Formula  Space group  Method  Magnetic moment per atom [μB per atom]
hexagonal Pt₈LaSrB₂  P6/mmm, No. 191  DFT-r2SCAN  0.0
Pd4Zn3Al  I4/mmm  DFT-r2SCAN  0.0
orthorhombic PtRuV₂  Cmmm, No. 65  DFT-PBEsol  0.0
rhombohedral InNaO₂  R-3m, No. 166  r2SCAN+rVV10  0.0